Simulation summary

BiAlO3 in #160, +1.2% isotropic strain within the (0001) plane by DFT (LDA) -> atomic volume 11 Å3/atom
HfZr2SiO8 in #82 by DFT-PBE (remark: without LO-TO splitting) -> maximum zone-center phonon frequency (no LO-TO splitting) 815 cm^-1
Ba2TiNbO6 in P4/mmm by DFT-PBE -> mass per unit volume 6.229 g cm⁻³, mean NN distance 2.198 Å, a 4.086 Å, unit-cell parameter c 8.167 Å, ⟨d_NN⟩ (Nb site, 6-fold coordination) 2.040 Å
LiAg2Tl in #139 by SevenNet-l3i5 (machine-learned potential) -> atomic volume 19 Å3/atom